Q: What does r2SCAN-D4//ωB97X-D3(BJ) give for the gas-phase dissociation WH2F → WHF + H (remark: not checked against measurements)?
A: The BDE(0 K) is 3.02 eV.

Q: What does r2SCAN+rVV10 give for substitutional Cl on the Se site in a freestanding puckered SnSe monolayer (remark: depends on the cell's size; a lower bound, as the guest's own compounds aren't counted; not checked against measurements)?
A: The formation energy of the neutral defect under Sn-rich conditions, with μ_Cl referenced to Cl2 gas is -0.51 eV and the formation energy of the neutral defect under Se-rich conditions, with μ_Cl referenced to Cl2 gas is 0.14 eV.

Task: estimate the ωB97M-V/SMD//B3LYP-D4 result for the aqueous cleavage of the Si-O bond of Si(OH)2-O in the ring Si(OH)2O(Si(OH)2O) (a cluster model of strained SiO2) by water (helped by H3PO4) (3 further explicit waters, etchant at 1 mol/L, associative path) (remark: this method missed its lab check; the change with temperature is unreliable).
Answer: largest free energy barrier at 80 °C measured from the reactants or any preceding minimum 45.5 kJ/mol, decadic logarithm of the Eyring–Polanyi rate per bond in s⁻¹ at 80 °C with etchant at 1 mol dm⁻³ 6.1, largest free energy barrier at 160 °C measured from the reactants or any preceding minimum 63.9 kJ/mol and decadic logarithm of the Eyring–Polanyi rate per bond in s⁻¹ at 160 °C with etchant at 1 mol dm⁻³ 5.2

Task: estimate the harmonic transition-state theory on rev-vdW-DF2 result for the reaction RuCl2(CO)3* + Al* → RuCl(CO)3* + AlCl* on Al-terminated RuAl(100) (remark: this method missed its lab check on barriers; a lower minimum lies just before the saddle).
Answer: log10 k_fwd (s⁻¹ per site, unit coverages) at 200 °C 13.0, log10 k_fwd (s⁻¹ per site, unit coverages) at 300 °C 13.1 and log10 k_fwd (s⁻¹ per site, unit coverages) at 400 °C 13.1

Q: What does B3LYP-D4/C-PCM give for the second transition state in the aqueous cleavage of the Si-Si bond of Si(SiH3)2(OH)-SiH3 (a cluster model of silicon) by OH⁻ with N(CH3)4⁺ (3 further explicit waters, etchant at 1 mol/L, its parts already together, associative path; at this point: Si-Si breaks)?
A: The Si(central)–Si(leaving) bond length is 3.709 Å and the absolute value of the imaginary frequency is 42 cm-1.

Q: What does r²SCAN give for a vacancy of Si in alpha-quartz SiO2 (P3221) (charge -4) (remark: such values missed their lab check; an unsure alignment)?
A: The initial-state shift in O 1s core-electron binding energy (ΔCEBE) from its perfect-crystal value, for a single atom 3.5 Å from the defect center is -4.05 eV, the initial-state shift in O 1s core-electron binding energy (ΔCEBE) from its perfect-crystal value, for a single atom 4.5 Å from the defect center is -2.86 eV, the initial-state O 1s core-level binding-energy shift relative to the perfect crystal (single atom 4.8 Å from the defect center, lower value of the 2 inequivalent sites at that distance) is -5.76 eV, the initial-state chemical shift of the oxygen 1s binding energy, referenced to the perfect lattice, for the atom with the higher value of 2 distinct kinds lying 4.8 Å from the centre of the defect is -2.57 eV, the initial-state shift in O 1s core-electron binding energy (ΔCEBE) from its perfect-crystal value, for a single atom 5.7 Å from the defect center is -3.28 eV and the initial-state shift in O 1s core-electron binding energy (ΔCEBE) from its perfect-crystal value, for a single atom 5.9 Å from the defect center is -3.46 eV.

Q: What does r2SCAN+rVV10 give for ethanol adsorbed on clean Cu(111) (coverage 1.14 per nm², intact)?
A: The sum of the net atomic Bader charges over the adsorbate is 0.00 e and the adsorption-induced work function change is -1.06 eV.

Q: What does r²SCAN give for interstitial H in amorphous In-Ga-Zn-O with an In:Ga:Zn atomic ratio of 2:2:1 (charge -1, as a hydroxyl whose O is bonded to Ga at 1.90 Å, Ga at 2.03 Å, with the next O 1.78 Å from H) (remark: a learned potential made the glass; this method's wavenumbers just missed their lab check)?
A: The calculated harmonic O-H stretch frequency is 3243 cm-1, the length of the O–H bond is 0.989 Å and the Bader charge of H is 0.62 e.

Task: estimate the r²SCAN result for an O atom (bonded to 1 In and 2 Ga at 1.84 to 2.34 Å) in amorphous multicomponent oxide with In, Ga and Zn cations in a mole ratio of 4:2:3 (defect-free, quenched sample 5) (remark: such values missed their lab check; a learned potential made the glass).
Answer: ¹⁷O C_Q 5.41 MHz and ηQ 0.41

Task: estimate the GGA-PBEsol result for vacancy-compensated Er-doped Pca2₁ ZrO2, Er on 18.8% of cation sites and vacancies on 4.69% of O sites (stress-free, one quasi-random Zr26Er6O61 cell) (remark: not checked against measurements; the polar phase is strongly distorted; a more distorted form of the stress-free polar phase is lower).
Answer: mean electronic dielectric constant 5.24

Task: estimate the B2GP-PLYP-D3(BJ)//ωB97X-D3(BJ) result for the gas-phase ion-pair formation e⁻ + SiMe2(SMe) → SiMe2⁺ + SMe⁻ + e⁻ (remark: not checked against measurements).
Answer: thermodynamic threshold energy at 0 K 8.65 eV

Task: estimate the r²SCAN result for an O atom (neighbours Ga at 1.86 Å (which has 3 O), Zn at 2.02 Å (5 O), In at 2.39 Å (6 O), In at 2.41 Å (6 O); 2.91 Å from the defect) at an O vacancy (charge +1; the missing O was bonded to 1 In, 1 Ga and 2 Zn; nearest metals Ga at 1.8 Å, Zn at 2.2 Å, Zn at 2.3 Å, In at 2.5 Å and Zn at 3.5 Å) in amorphous multicomponent oxide with In, Ga and Zn cations in a mole ratio of 2:1:3 (remark: a learned potential made the glass; this form is never the stable one in HSE06).
Answer: local s spin magnetization inside the PAW sphere 0.004 electrons and spin-up minus spin-down p occupancy of the atom's PAW sphere 0.055 electrons

Q: What does r2SCAN+rVV10 give for tetragonal (P42/nmc) ZrO2 with Sr on 9.38% of the cation sites and compensating vacancies on 4.69% of the O sites (stress-free, one quasi-random Zr29Sr3O61 cell) (remark: this method missed its lab check; the tetragonal cell is distorted, and is tetragonal only on average; nearer to cubic than to tetragonal)?
A: The relative energy (polar Pca2_1 phase = 0) is -77.6 meV per formula unit.

Task: estimate the harmonic transition-state theory on RPBE//rev-vdW-DF2 result for the surface reaction CH2NH_ads → CH2_ads + NH_ads on CoSi2(111), Si termination (remark: the barrier may be too low, as DFT didn't follow the whole path).
Answer: log10 kf(200 °C) in s⁻¹ 2.3, log10 kf(300 °C) in s⁻¹ 4.3, log10 kf(400 °C) in s⁻¹ 5.7, log10 of the backward rate constant in site⁻¹ s⁻¹ at 300 °C and unit coverages 5.6 and log10 of the reaction probability per incident gas molecule at 300 °C -6.6

Q: What does DD-PBE0 on r2SCAN+rVV10 geometries give for rutile TiO2 with 2 In for Ti and 2 interstitial Li in 8 formula units (lowest arrangement found, stress-free, space group C2) (remark: not checked against measurements)?
A: The theoretical band gap is 4.03 eV.

Q: What does BEEF-vdW on rev-vdW-DF2 geometries give for an ordered monolayer of the phosphonic acid C12H27O3P (R-PO(OH)2 → RPO3* + H2, R = dodecyl) on clean W(110) (4.72 molecules per nm², 1 per cell) (remark: this kind of calculation missed its lab check; such changes were mostly too negative)?
A: The work function difference (coated minus uncoated) is -1.59 eV.

Q: What does rev-vdW-DF2 give for the reaction SiCH3* + H* → CH4* + Si* on Co/Si-terminated CoSi(100)?
A: The d(C–Si) at the transition state for the bond being cleaved is 2.23 Å, the transition-state C–H distance for the bond being formed is 1.47 Å, the imaginary frequency of the transition state (magnitude, rigid slab) is 1237 cm-1, the q_ads(TS), net Bader charge is 0.24 e and the zero-point energy correction to the forward activation energy is -0.09 eV.

Task: estimate the r2SCAN+rVV10 result for the etch step PF3(g) → F (on 1 Ge) + PF2 (on 1 Ge) (PF3 breaking its P-F bond) on pristine Ge(100) in the p(2×2) asymmetric-dimer structure (1.28 nm² cell) (remark: so low a frequency is only rough).
Answer: TS imaginary frequency (lower bound) 182 cm-1

Q: What does HSE give for LaPdPb (P-62m) (r2SCAN structure)?
A: The resistivity–mean free path product for transport along a, constant-λ approximation is 58.3 ×10⁻¹⁶ Ω m², the c-axis ρ₀λ figure of merit in the constant-mean-free-path approximation is 25.0 ×10⁻¹⁶ Ω m² and the resistivity-mean free path product ρλ in the constant-λ approximation (from the orientationally averaged conductivity) is 40.4 ×10⁻¹⁶ Ω m².

Q: What does B3LYP-D4/C-PCM with 12 explicit outer waters give for the neutral complex [Co(C2H4NO2)2(H2O)2] in water (octahedral, quartet, ligand bound by 2 amine N and 2 carboxyl O; ligand, in any protonation state: glycinate)?
A: The avg. d(Co–O_carboxyl) is 2.109 Å, the average Co–N(amine) bond length is 2.151 Å, the mean Co–O(water) bond distance is 2.161 Å, the nHB donated to outer-shell waters is 5 and the number of hydrogen bonds donated to the solute by outer-shell water molecules is 6.

Q: What does r2SCAN+rVV10 give for w-Al0.67Sc0.33N:B with B at 16.7% of cation sites ((0001) film at -2% biaxial strain, one quasi-random Al24Sc16B8N48 cell)?
A: The Q_Bader(Al), mean is 2.49 e, the Q_Bader(Sc), mean is 1.88 e, the Q_Bader(B), mean is 2.24 e and the Q_Bader(N), mean is -2.25 e.

Task: estimate the r2SCAN with HSE06 band edges result for interstitial K in rhombohedral BaTiO3 (R3m) (remark: a lower state may be missing; a further charge may be stable).
Answer: single stable charge state of the dopant 1 e

Task: estimate the r2SCAN+rVV10 result for the reaction Ru(dmbd)(CO)3 → Ru(dmbd)(CO)2* + CO* (Ru(dmbd)(CO)3 = tricarbonyl(2,3-dimethylbutadiene)ruthenium) on (0001)-oriented Ru with a (2×2) superstructure of hcp-bound O (one O per four surface Ru atoms) (1.01 nm² cell) (remark: this method missed its lab check on barriers).
Answer: transition-state energy relative to the adsorbed state 0.50 eV and transition-state energy relative to the separated reactants -3.23 eV

Task: estimate the HSE06-D3(BJ)//r2SCAN+rVV10 result for the reaction N-SiH2(NEt2)* + NH2 → N-SiH(NEt2)* + NH3 (hydrogen abstraction by a radical; following N-H* + SiH2(NEt2)2 → N-SiH2(NEt2)* + HNEt2; the grafted Si is bonded to one NH of the surface) on NH2/NH-terminated β-Si3N4(0001) (6.0 and 6.0 nm⁻², respectively) (1.50 nm² cell) (remark: not checked against measurements; no other adsorption site was searched).
Answer: adsorption energy prior to reaction (negative values indicate binding) -0.24 eV

Q: What does r2SCAN+rVV10//rev-vdW-DF2 give for loss of the last ligand from Zn(N(CH3)2)* to form Zn* and N(CH3)2* on Mo(110) (remark: the same calculation in rev-vdW-DF2 missed its lab check; the saddle has no imaginary mode on a rigid slab; the barrier may be too low, as DFT didn't follow the whole path)?
A: The activation energy from the adsorbed reactant is 0.12 eV.

Q: What does GGA-PBEsol give for Ir self-diffusion along the Σ3 (111)[1-10] symmetric tilt grain boundary in fcc Ir (remark: the same calculation in r2SCAN missed its lab check)?
A: The Ir vacancy migration energy along [1-10] is 2.35 eV, the Ir vacancy migration energy along [11-2] is 2.35 eV, the iridium self-interstitial migration barrier, [1-10] direction is 0.20 eV and the iridium self-interstitial migration barrier, [11-2] direction is 0.20 eV.

Task: estimate the r2SCAN-D4/SMD//B3LYP-D4 result for the breaking of the In-N bond in a cluster model of InN, In(OH)2(H2O)-NHIn(OH)2(H2O), on reaction with F⁻ in the aqueous phase (3 further explicit waters, etchant at 1 mol/L, a path on which the metal first binds the new group) (remark: this method missed its lab check; the metal has fewer neighbors than in many solids, so may react far more easily than its film; the metal may hold too few waters; ωB97M-V's barriers on metals are below measured ones; forms with a further bridge, which can be much lower, were left out).
Answer: largest free energy barrier at 25 °C measured from the reactants or any preceding minimum 70.1 kJ/mol and decadic logarithm of the Eyring–Polanyi rate per bond in s⁻¹ at 25 °C with etchant at 1 mol dm⁻³ 0.5

Q: What does PBE0-D3(BJ)/SMD//B3LYP-D4 give for SiF3–CH3 + H3O⁺(aq) (Si–C acid hydrolysis, low-k OSG cluster model) (1 further explicit water, etchant at 1 mol/L, associative path) (remark: this method missed its lab check; a structure keeps a stray imaginary mode; with so few waters the separated reactants lie too high, so the etchant seems too reactive)?
A: The product-complex free energy at 25 °C, referenced to the free reactants is -0.9 kJ/mol.

Q: What does harmonic transition-state theory on r2SCAN+rVV10//rev-vdW-DF2 give for the surface step CH2C(O)CHCHCHC* + O* → CH2C(O)CCHCHC* + OH* on the (211) face of rhodium (remark: the same calculation in rev-vdW-DF2 missed its lab check on barriers; the slab's lower magnetic state isn't used)?
A: The log10 k_fwd (s⁻¹ per site, unit coverages) at 200 °C is 2.1, the log10 k_fwd (s⁻¹ per site, unit coverages) at 300 °C is 4.0, the log10 k_fwd (s⁻¹ per site, unit coverages) at 400 °C is 5.3 and the log10 of the backward rate constant in site⁻¹ s⁻¹ at 300 °C and unit coverages is 0.0.

Q: What does rev-vdW-DF2 give for the reaction cyclo[CH2CH2CH2CH2CH]* → cyclo[CH2CH2CH2CHCH]* + H* on Ni(111) (remark: this method missed its lab check)?
A: The activation energy from the adsorbed reactant is 0.11 eV.

Q: What does B2GP-PLYP-D3(BJ)//ωB97X-D3(BJ) give for the gas-phase dissociative ionization e⁻ + Si(OMe)3(OiPr) → Si(OMe)3 + OiPr⁺ (rearranged) + 2 e⁻ (remark: not checked against measurements)?
A: The thermodynamic threshold energy at 0 K is 11.01 eV.

Task: estimate the LAK on r2SCAN+rVV10 geometries result for 2H-WS2 (P63/mmc) with a substitutional Nb_W density of 3.7×10²⁰ cm⁻³ (2% of the W sublattice) (bulk layered crystal, periodic array of neutral dopants, at the undoped r2SCAN+rVV10 lattice, no spin-orbit coupling) (remark: not checked against measurements).
Answer: impurity potential seen by holes 0.34 eV from EV at a crystal momentum transfer of 0.46 Å⁻¹ (rms matrix element × V_cell) 110 eV Å³